Computed values

reaction Ir(cod)* → Ir* + cod* on Ir(211), cod: 1,5-cyclooctadiene by rev-vdW-DF2 (remark: this method missed its lab check; only an estimate, as no saddle converged) → energy barrier for the surface reaction from the adsorbed initial state 1.33 eV
decomposition of adsorbed Co(CH$_{2}$CCH$_{2}$)(CO) to adsorbed Co(CH$_{2}$CCH$_{2}$) and adsorbed CO on the Co(0001) surface by RPBE//rev-vdW-DF2 → energy barrier for the surface reaction from the adsorbed initial state 0.33 eV
elementary step SiHN(C(CH$_{3}$)(NCH$_{3}$))(CH$_{3}$)* → SiN(C(CH$_{3}$)(NCH$_{3}$))(CH$_{3}$)* + H* on CsCl-structured RuSi(110) with mixed Ru/Si termination by rev-vdW-DF2 (remark: this method missed its lab check) → energy barrier for the surface reaction from the adsorbed initial state 1.29 eV
reaction Ru(CH2CHCHCH2)(PhEt)* → Ru(CH2CHCHCH2)* + PhEt* on Ru(0001) precovered with 10.1 H per nm², 1.59 nm² cell, PhEt: ethylbenzene by RPBE//rev-vdW-DF2 (remark: the barrier may be far too high, as the path may not begin at the reactant's lowest pose; the search may have missed a lower arrangement of the layer) → energy barrier for the surface reaction from the adsorbed initial state 0.58 eV, apparent activation barrier, referenced to the gas-phase reactant 0.60 eV
reaction CuCl* → Cu* + Cl* on Al-terminated θ-CuAl2(001) precovered with 2.7 Al per nm², 1.46 nm² cell by RPBE//rev-vdW-DF2 (remark: the surface itself rearranges; an adsorbed state may be short-lived; the saddle has no imaginary mode on a rigid slab) → energy barrier for the surface reaction from the adsorbed initial state 0.01 eV
the reaction HCOOH* → COOH* + H* on Mo(110) precovered with 5.3 Cl per nm², 1.12 nm² cell by RPBE//rev-vdW-DF2 (remark: the layer rearranges into a higher form than its reference, and a lower one may exist; the barrier may be too high, as the path starts above the reactants' lowest state) → energy barrier for the surface reaction from the adsorbed initial state 0.19 eV
elementary step *CH$_{3}$CCH → *CH$_{3}$CC + *H over Sc/Si-terminated ScSi(010) (lattice parameters ordered c < a < b) by r²SCAN+rVV10//rev-vdW-DF2 (remark: the same calculation in rev-vdW-DF2 missed its lab check) → energy barrier for the surface reaction from the adsorbed initial state 0.85 eV, apparent activation barrier, referenced to the gas-phase reactant -1.05 eV
elementary step Al(CH$_{3}$O)I$_{2}$* + * → AlI$_{2}$* + CH$_{3}$O* on Al-terminated Al$_{3}$Ta(110) by RPBE//rev-vdW-DF2 (remark: a stray imaginary mode, so a lower structure may lie near) → energy barrier for the surface reaction from the adsorbed initial state 0.89 eV, apparent activation barrier, referenced to the gas-phase reactant -1.05 eV
MoSi$_{2}$(110) surface step MoOI$_{4}$(a) → MoI$_{4}$(a) + O(a) (tetragonal phase, Mo/Si-terminated) by optB88-vdW//rev-vdW-DF2 (remark: the same calculation in rev-vdW-DF2 missed its lab check) → energy barrier for the surface reaction from the adsorbed initial state 0.77 eV, apparent activation barrier, referenced to the gas-phase reactant -5.63 eV
elementary step CHCHC* + * → CHC* + CH* on Si-terminated TaSi$_{2}$(10-12) by RPBE//rev-vdW-DF2 (remark: the surface itself rearranges; a much lower path may exist) → energy barrier for the surface reaction from the adsorbed initial state 1.83 eV
reaction SiH$_{3}$SiH$_{2}$SiH$_{2}$* → SiH$_{2}$SiH$_{2}$* + SiH$_{3}$* on Si-terminated PtSi(011) (axes b < a < c) by RPBE//rev-vdW-DF2 → energy barrier for the surface reaction from the adsorbed initial state 0.72 eV
the reaction Ti(CH3)2(Cp)* → Ti(CH3)2* + (Cp)* on Si-terminated C54-TiSi2(111) by RPBE//rev-vdW-DF2 (remark: the path may rise further; only an estimate, as no saddle converged) → energy barrier for the surface reaction from the adsorbed initial state 1.36 eV
BHCl$_{2}$* → BHCl* + Cl* on Rh(111) by rev-vdW-DF2 (remark: this method missed its lab check; further bonds break past the saddle) → energy barrier for the surface reaction from the adsorbed initial state 0.11 eV, apparent activation barrier, referenced to the gas-phase reactant -1.66 eV
the reaction Al(N(CH3)2)2F* → Al(N(CH3)2)F* + N(CH3)2* on Al/Ir-terminated IrAl(110) by optB88-vdW//rev-vdW-DF2 (remark: the same calculation in rev-vdW-DF2 missed its lab check) → energy barrier for the surface reaction from the adsorbed initial state 0.90 eV, apparent activation barrier, referenced to the gas-phase reactant -2.24 eV
*CH$_{2}$ → *CH + *H on the Al/Rh-terminated RhAl(110) facet by RPBE//rev-vdW-DF2 → energy barrier for the surface reaction from the adsorbed initial state 0.74 eV
SiBr(CH$_{3}$)$_{3}$* → Si(CH$_{3}$)$_{3}$* + Br* on W(110) by r²SCAN+rVV10//rev-vdW-DF2 (remark: the same calculation in rev-vdW-DF2 missed its lab check) → energy barrier for the surface reaction from the adsorbed initial state 0.27 eV, apparent activation barrier, referenced to the gas-phase reactant -0.63 eV
surface decomposition of SiCl$_{2}$* to SiCl* + Cl* on the Si termination of NiSi$_{2}$(111) by optB88-vdW//rev-vdW-DF2 (remark: the same calculation in rev-vdW-DF2 missed its lab check) → energy barrier for the surface reaction from the adsorbed initial state 0.22 eV, apparent activation barrier, referenced to the gas-phase reactant -1.56 eV
reaction RuO4* → RuO3* + O* on Al-terminated RuAl(100) precovered with 6.5 CH3 per nm², 1.07 nm² cell by rev-vdW-DF2 (remark: this method missed its lab check on clean surfaces' barriers; the surface itself rearranges; the layer rearranges into a higher form than its reference, and a lower one may exist; the barrier may be too high, as the path starts above the reactants' lowest state; the saddle has no imaginary mode on a rigid slab) → energy barrier for the surface reaction from the adsorbed initial state 1.05 eV
elementary step Ta(NH$_{3}$)Br$_{4}$(ad) → TaBr$_{4}$(ad) + NH$_{3}$(ad) on ε-TaN(10-11) terminated by N atoms by RPBE//rev-vdW-DF2 → energy barrier for the surface reaction from the adsorbed initial state 1.14 eV
BC* → B* + C* on CoSi$_{2}$(111) (Si-terminated) by r²SCAN+rVV10//rev-vdW-DF2 (remark: the same calculation in rev-vdW-DF2 missed its lab check) → energy barrier for the surface reaction from the adsorbed initial state 2.12 eV
I transfer to the surface, SiI$_{2}$OC(CH$_{3}$)(CHC(CH$_{3}$)(O))* → SiIOC(CH$_{3}$)(CHC(CH$_{3}$)(O))* + I*, on Co/Si-terminated CoSi(100) by RPBE//rev-vdW-DF2 (remark: an adsorbate has partly split; only an estimate, as no saddle converged) → energy barrier for the surface reaction from the adsorbed initial state 0.03 eV
surface reaction Al(N(CH$_{3}$)$_{2}$)Br$_{2}$(ads) → Al(N(CH$_{3}$)$_{2}$)Br(ads) + Br(ads) on Al-terminated γ-TiAl(110) by r²SCAN+rVV10//rev-vdW-DF2 (remark: the same calculation in rev-vdW-DF2 missed its lab check; the slab's lower magnetic state isn't used) → energy barrier for the surface reaction from the adsorbed initial state 0.20 eV, apparent activation barrier, referenced to the gas-phase reactant -2.47 eV
the reaction AlFI3* → AlFI2* + I* on Al-terminated Al3Ti(110) by RPBE//rev-vdW-DF2 → energy barrier for the surface reaction from the adsorbed initial state 0.59 eV
reaction Al(iPr-amd)(C2H5)* → Al(iPr-amd)* + C2H5* on Al/Ni-terminated NiAl(110), iPr-amd: N,N'-diisopropylacetamidinate by RPBE//rev-vdW-DF2 → energy barrier for the surface reaction from the adsorbed initial state 0.44 eV
CH$_{3}$NHCH* → CH$_{3}$NHC* + H* on Ni(111) by r²SCAN+rVV10//rev-vdW-DF2 (remark: the same calculation in rev-vdW-DF2 missed its lab check) → energy barrier for the surface reaction from the adsorbed initial state 0.26 eV
the reaction SiCl2CH3* → SiClCH3* + Cl* on Cu(111) by optB88-vdW//rev-vdW-DF2 (remark: the same calculation in rev-vdW-DF2 missed its lab check) → energy barrier for the surface reaction from the adsorbed initial state 0.29 eV
scission of CH$_{3}$CH(O)CH$_{2}$NCH* into CH$_{3}$CH(O)CH$_{2}$NC* and H* on the (100) face of the δ phase of Ni$_{2}$Si terminated by Ni (axes b < a < c) by optB88-vdW//rev-vdW-DF2 (remark: the same calculation in rev-vdW-DF2 missed its lab check) → energy barrier for the surface reaction from the adsorbed initial state 1.07 eV
*Al(CH$_{3}$)$_{2}$BrCl → *Al(CH$_{3}$)$_{2}$Br + *Cl on the Al/Sc-terminated Al$_{3}$Sc(111) facet by optB88-vdW//rev-vdW-DF2 (remark: the same calculation in rev-vdW-DF2 missed its lab check) → energy barrier for the surface reaction from the adsorbed initial state 0.18 eV
surface decomposition of CNH$_{2}$* to CNH* + H* on the Si termination of NbSi$_{2}$(10-12) by RPBE//rev-vdW-DF2 (remark: the surface itself rearranges) → energy barrier for the surface reaction from the adsorbed initial state 1.02 eV